Simulation summary

Compound	Space group	System	Theory	Remark	Result
zinc-blende aluminium phosphide	F-43m	sulfur at the phosphorus position, charge state +1, free-carrier scattering neglected, defect concentration 1 × 10²⁰ cm⁻³	HSE06 (partly with r²SCAN force constants) + T-matrix and Boltzmann transport	the same calculation in r2SCAN missed its lab check on dopants that give free carriers; the defect's scattering is probably a little low	lattice thermal conductivity at 200 K 169 W/(m K); lattice thermal conductivity at 400 K 68.2 W/(m K); lattice thermal conductivity at 600 K 42.1 W/(m K)
trinickel silicide	Pm-3m	interstitial nitrogen diffusion	r²SCAN+rVV10 on rescaled r²SCAN geometries	not checked against measurements; reaching this path from the most stable site may cost more	migration barrier for diffusion in three dimensions (without zero-point energy) 1.21 eV; migration barrier for diffusion in three dimensions (with zero-point energy from r2SCAN) 1.17 eV
indium(III) arsenide	-	tin at the arsenic position, charge state -1, free-carrier scattering neglected, defect concentration 1 × 10²⁰ cm⁻³	HSE06 (partly with r²SCAN force constants) + T-matrix and Boltzmann transport	the same calculation in r2SCAN missed its lab check on dopants that give free carriers	mean phonon-defect scattering rate from the mass change alone (0.5 THz) 0.0084 ns⁻¹; mean phonon-defect scattering rate from the mass change alone (1 THz) 0.23 ns⁻¹; mean phonon-defect scattering rate from the mass change alone (1.5 THz) 3.7 ns⁻¹; mean phonon-defect scattering rate from the mass change alone (2 THz) 2.3 ns⁻¹
a-Si3N4 with 4.3 NH2/nm² and 4.3 NH/nm²	-	tetrakis(dimethylamido)hafnium adsorbed on a full inhibitor layer of pivalic acid (bound by tBuCOOH + NH2* → C5H9O2* + NH3; 3.4 per nm²), slab cell with a surface area of 1.16 nm²	r²SCAN+rVV10	not checked against measurements; one patch of a glass that a learned potential made; the slab has a lower form	molecular adsorption energy (negative if bound) -0.65 eV
bare Ru(0001)	-	reaction Hf(NMe2)4 → Hf(NMe2)3* + NMe2* (Hf(NMe2)4 = tetrakis(dimethylamido)hafnium) at a full inhibitor layer of CF3COOH (bound by CF3COOH → C2O2F3* + ½ H2; 6.3 per nm²), 1.57 nm² cell	rev-vdW-DF2//r²SCAN+rVV10	not checked against measurements; from a constrained structure, not a true saddle; its electronic state is in doubt; the inhibitors move aside, over an unknown barrier	transition-state energy (relative to the separated reactants) 5.87 eV; shift of the transition-state energy by the inhibitor (inhibited less uninhibited surface, each at its best site) 8.43 eV
interstitial O in loosely packed, low-density amorphous InGaZnO4 (5.53 g/cm³)	-	peroxide configuration when the defect charge is 0, one O coordinated by Zn (1.96 Å) and In (2.13 Å), the other by three In (2.18, 2.24, 2.33 Å), Fermi energy at the conduction band edge, referenced to ½O2	r²SCAN	a learned potential made the glass; not checked against measurements, and a related check on crystals missed; a single hole may be bound too weakly; one site in one model; includes a lasting rearrangement of the glass	formation energy (charge -1) 0.07 eV
a-InGaZnO (In:Ga:Zn = 1:4:1) with one O atom replaced by N	-	first shell of the O site before the defect is introduced: Ga at 1.82 Å, Zn at 1.96 Å, In at 2.08 Å	DD-PBE0	a learned potential made the glass; not checked against measurements, and a related check on crystals missed; one site in one model	transition level below conduction band (+1/-1) 1.45 eV; transition level above valence band (+1/-1) 2.46 eV
non-crystalline In–Ga–Zn oxide with [In]:[Ga]:[Zn] = 10:1:1	-	Ga atom (bonded to 4 O; 3.44 Å from the defect) at interstitial H (charge -1; as H on metal; nearest metals In at 1.9 Å, In at 2.3 Å, In at 2.9 Å, Ga at 3.1 Å and Ga at 3.4 Å)	r²SCAN	such values missed their lab check; a learned potential made the glass; usually not the lowest form at this charge	quadrupole coupling C_Q of ⁷¹Ga -10.0 MHz; field-gradient asymmetry η 0.48
V_O near the SiO2/4H-SiC interface, polar (0001) and (000-1) faces	-	a-SiO2, 0.9 Å from interface 1 with the Si-terminated (0001) face of 4H-SiC	HSE	one site in one model; a metastable level; this method missed its lab check	transition level above valence band of 4H-SiC (+2/+1) 0.94 eV
OH-terminated amorphous SiO2 (4.1 OH nm⁻²)	-	reaction O-H* + Mo(NtBu)2(NMe2)2 → O-Mo(NtBu)2(NMe2)* + HNMe2 (Mo(NtBu)2(NMe2)2 = bis(tert-butylimido)bis(dimethylamido)molybdenum) at a full inhibitor layer of butylphosphonic acid (bound by BuPO3H2 + OH* → PC4H10O3* + H2O; 3.4 per nm²), less one molecule per cell,, slab cell with a surface area of 1.45 nm²	rev-vdW-DF2//r²SCAN+rVV10	not checked against measurements; a lower path may exist; one patch of a glass that a learned potential made; the slab has a lower form	transition-state energy (relative to the separated reactants) 0.14 eV; activation barrier (from the adsorbed state) 1.10 eV
free-standing monolayer 2H-WSe2 with O replacing Se next to a vacancy of Se in the opposite Se plane	-	-	HSE	such values missed their lab check	transition level above valence band (0/-1) 1.72 eV; transition level below conduction band (0/-1) 0.36 eV; transition level relative to the vacuum level (0/-1) -3.75 eV
porous organosilicate glass (SiCOH) with two methyl groups to three Si (modelled as Si27C18O45H54)	-	reaction Si-O + NH3 → Si-NH2 + H-O of one molecule with one Si-O bond, at one 1.62 Å bond picked as typical, with the attacked Si bonded to 3 O and 1 C, and the leaving O to 2 Si at an angle of 141° to the bond	r²SCAN+rVV10	this method missed its lab check on reaction energies; the glass is a bond-switching model	reaction energy (from the free gas and the empty glass, negative if favourable) 0.59 eV